{"formula": "defect zinc blende Si₃P₄", "case": "(100) facet", "xc": "r2SCAN", "semi-local DFT ionization potential (IP) [eV]": 5.31, "semilocal EA [eV]": 4.70}